{"compound": "S", "space_group": "No. 19", "method": "r2SCAN+rVV10", "B/G": 1.41, "vl [km s⁻¹]": 2.96, "transverse sound velocity [km s⁻¹]": 1.78, "Debye sound velocity vD [km s⁻¹]": 1.97, "Debye characteristic temperature [K]": 202, "lower limit of lattice thermal conductivity [W m⁻¹ K⁻¹]": 0.43, "measured": "S (α, orthorhombic, Fddd): Debye temperature 527 K (298 K)"}
{"compound": "Y3GaS (yttrium gallium sulfide)", "space_group": "No. 63", "method": "r2SCAN+rVV10", "remark": "metallic, and in good metals electrons carry most of the heat", "B/G": 1.89, "vl [km s⁻¹]": 5.02, "transverse sound velocity [km s⁻¹]": 2.79, "Debye sound velocity vD [km s⁻¹]": 3.11, "Debye characteristic temperature [K]": 317, "lower limit of lattice thermal conductivity [W m⁻¹ K⁻¹]": 0.69}
{"compound": "Ba2Cu6GaSi (barium copper gallium silicide)", "space_group": "No. 166", "method": "r²SCAN", "remark": "metallic, and in good metals electrons carry most of the heat", "B/G": 2.80, "vl [km s⁻¹]": 4.05, "transverse sound velocity [km s⁻¹]": 1.99, "Debye sound velocity vD [km s⁻¹]": 2.24, "Debye characteristic temperature [K]": 248, "lower limit of lattice thermal conductivity [W m⁻¹ K⁻¹]": 0.62}
{"compound": "intermetallic PdAu3Sn6", "space_group": "No. 156", "method": "r²SCAN", "remark": "metallic, and in good metals electrons carry most of the heat", "B/G": 4.72, "vl [km s⁻¹]": 3.27, "transverse sound velocity [km s⁻¹]": 1.33, "Debye sound velocity vD [km s⁻¹]": 1.51, "Debye characteristic temperature [K]": 156, "lower limit of lattice thermal conductivity [W m⁻¹ K⁻¹]": 0.40}
{"compound": "Y6MnSb2", "space_group": "P-62m", "method": "r2SCAN+rVV10", "remark": "metallic, and in good metals electrons carry most of the heat", "B/G": 1.55, "vl [km s⁻¹]": 4.50, "transverse sound velocity [km s⁻¹]": 2.65, "Debye sound velocity vD [km s⁻¹]": 2.94, "Debye characteristic temperature [K]": 288, "lower limit of lattice thermal conductivity [W m⁻¹ K⁻¹]": 0.59}
{"compound": "Y2Pt4ZnAl3", "space_group": "P-4m2", "method": "r²SCAN", "remark": "metallic, and in good metals electrons carry most of the heat", "B/G": 3.88, "vl [km s⁻¹]": 4.31, "transverse sound velocity [km s⁻¹]": 1.89, "Debye sound velocity vD [km s⁻¹]": 2.13, "Debye characteristic temperature [K]": 242, "lower limit of lattice thermal conductivity [W m⁻¹ K⁻¹]": 0.65}
{"compound": "KCN", "space_group": "No. 9", "method": "r²SCAN", "B/G": 4.15, "vl [km s⁻¹]": 3.69, "transverse sound velocity [km s⁻¹]": 1.58, "Debye sound velocity vD [km s⁻¹]": 1.78, "Debye characteristic temperature [K]": 188, "lower limit of lattice thermal conductivity [W m⁻¹ K⁻¹]": 0.48, "measured": "KCN (NaCl type, Fm-3m): Debye temperature 123 K (from elastic constants)"}
{"compound": "WO(PO4)", "space_group": "No. 19", "method": "r2SCAN+U", "B/G": 1.14, "vl [km s⁻¹]": 5.24, "transverse sound velocity [km s⁻¹]": 3.33, "Debye sound velocity vD [km s⁻¹]": 3.66, "Debye characteristic temperature [K]": 454, "lower limit of lattice thermal conductivity [W m⁻¹ K⁻¹]": 1.1}